DFT results

## SiC in F-43m, antiphase domain boundary on (110), after sliding sideways from the ideal structure, under 3% compressive strain along the plane's normal, counting the work against that constant stress, repeated every 28 Å
r2SCAN results
remark: not checked against measurements; a shift away from the gap comes only from the repetition; not converged with the faults' spacing
computed decrease in band gap: 0.794 eV
valence band edge shift with respect to the perfect crystal: 0.828 eV
E_CBM − E_CBM(perfect crystal): 0.034 eV

## Si in Fd-3m, recoiling Si atom, bonded to 4 Si, 144-atom cell at 0 K, kicked along [1 0.31 -0.38], 56° from pointing at a bonded neighbour, on a line that passes 0.2 Å from the Si atom 4.5 Å ahead
r²SCAN molecular dynamics results
peak kinetic energy of any non-PKA atom (6.91 eV recoil): 2.6 eV
peak kinetic energy of any non-PKA atom (8.29 eV recoil): 2.5 eV
peak kinetic energy of any non-PKA atom (9.95 eV recoil): 2.1 eV
peak kinetic energy of any non-PKA atom (11.9 eV recoil): 2.2 eV
peak kinetic energy of any non-PKA atom (14.3 eV recoil): 2.1 eV
peak kinetic energy of any non-PKA atom (15.7 eV recoil): 3.0 eV

## α-cristobalite SiO2 (101) with silanol number α_OH = 4.9 nm⁻² (single silanols), O atom (in C3H7Cl2HfO; bonded to C and Hf) of the adsorbed product of the step O-HfCl3* + iPrOH → O-HfCl2(OiPr)* + HCl (earlier: HfCl4 binds at O-H and loses Cl as HCl), coverage 0.61 per nm²
r²SCAN ΔSCF on r²SCAN+rVV10 geometries results
remark: its lab check passed, but had no case like this; the product may have lower forms
O 1s BE (vs. E_vac of the adsorbate-free surface, one-point calibration to experiment): 536.98 eV
O 1s binding energy shift relative to the substrate peak: -0.99 eV
O 1s BE shift from the substrate line (initial-state part only): -0.27 eV
core-hole screening contribution to the O 1s BE shift relative to the substrate signal: -0.72 eV

## an isolated pair of neutral Co and Cs atoms, lowest electronic state found, spin-unrestricted
scalar-relativistic MP2 results
remark: unlike r2SCAN's
net number of unpaired spins at a separation of 0.5 Å: 2
net number of unpaired spins at a separation of 0.6 Å: 0.00

## InGaZnO4 in P2/m, silicon–vacancy complex (Si_Ga–Va_O), with its cations ordered, on the O site with 1 Ga + 3 In neighbours at a mean 2.15 Å, net spin 0 μB at charge +3 and 1 μB at charge +2
r2SCAN results
remark: one charge is never the lowest (negative U); the pair isn't bound at some charges; such values missed their lab check
structural relaxation energy of the q = +3 state from the atomic positions of the q = +2 state: 0.77 eV
Huang–Rhys factor S for relaxation in charge state +3 from the geometry of charge state +2: 28
effective phonon frequency ħΩ for charge state +3 in the +3/+2 configuration coordinate diagram: 21 meV
effective phonon frequency ħΩ for charge state +2 in the +3/+2 configuration coordinate diagram: 16 meV
free-to-bound emission linewidth at 0 K (hole capture in charge state +2): 0.42 eV

## perfect crystal of bcc Mo, pulled normal to (114) at 0 K with the lateral lattice held and no shear, in its smallest cell, which allows no slip
PBEsol results
remark: not checked against measurements
highest normal stress reached in ideal tensile deformation: 42.4 GPa

## gas-phase reaction Ta(NEtMe)5 + H2O → Ta(NEtMe)4(OH) + HNEtMe
PBE0-D3(BJ) results
remark: not checked against measurements
ΔH_rxn at 298 K: -49.5 kJ mol⁻¹
reaction entropy at 298 K and 1 bar: 62 J/(mol K)

## wurtzite AlN, aluminum antisite on the nitrogen site, in its lowest form at each charge
DD-r²SCAN results
remark: not checked against measurements
relaxation volume of the defect with charge +1, electron chemical potential at the VBM: 17.8 Å³
charge-state +1 relaxation volume, Fermi level pinned to the conduction band edge: 24.8 Å³
change in formation energy per unit tensile biaxial strain in the (001) plane for charge state +1 with the Fermi level at the valence band maximum: -271 meV/%
linear coefficient of E_f(ε) for uniaxial stress in the [100] direction, ε > 0 in tension, charge state +1, ε_F at the VBM: -97 meV/%

## hydroxylated α-Al2O3(0001) (15.3 bridging OH/nm²), ordered monolayer of the silanetriol C4H12O3Si (O-H* + R-Si(OH)3 → O-Si(OH)2R* + H2O, R = butyl), 5.11 molecules per nm², 1 per cell
rev-vdW-DF2 results
remark: this kind of calculation missed its lab check; such changes were mostly too negative; the silanes aren't cross-linked
change in work function after coating, taken as the vacuum-level step with band bending neglected: 0.94 eV

## an O vacancy near the interface of amorphous SiO2 on amorphous InGaZnO4, 2.2 Å into the amorphous InGaZnO4 from interface 1, total charge +1, reaction: H in the O vacancy → the vacancy + H on a nearby anion
r2SCAN results
remark: one path at one site in one model; may include a change elsewhere in the stack; the products have a lower arrangement; not checked against measurements
backward barrier: 1.34 eV
energy difference between final and initial states, E_f − E_i: 0.14 eV

## monoclinic HfO2 in P21/c, Mg on Hf's site, in its lowest form at each charge
HSE06 results
remark: not checked against measurements
CTL (0/-2) referenced to the valence band edge, cell volume changed hydrostatically by -1.5%: 1.354 eV
CTL (0/-2) referenced to the valence band edge, cell volume changed hydrostatically by +1.5%: 1.310 eV
(0/-2) charge transition level above the VBM at -2% biaxial strain in the (001) plane: 1.451 eV
(0/-2) charge transition level above the VBM at +2% biaxial strain in the (001) plane: 1.275 eV
(0/-2) charge transition level above the VBM at -1% strain under uniaxial stress along [100]: 1.358 eV
(0/-2) charge transition level above the VBM at +1% strain under uniaxial stress along [100]: 1.303 eV

## gas-phase dissociation AlEt2Cl → AlEt2 + Cl
B2GP-PLYP-D3(BJ)//ωB97X-D3(BJ) results
remark: not checked against measurements
bond dissociation energy at 0 K: 5.22 eV